First-principles data

ZrPd4Pt (Cmmm) by r²SCAN → unscreened free-carrier plasma energy ħω_p 4.29 eV, minimum Drude plasma frequency over polarization directions 3.90 eV, energy of the lowest plasmon mode 9.04 eV, solar absorptivity of the opaque material 41 %, fraction of daylight transmitted by a 10-nm-thick film 15 %, hyperbolic bandwidth 0.00 eV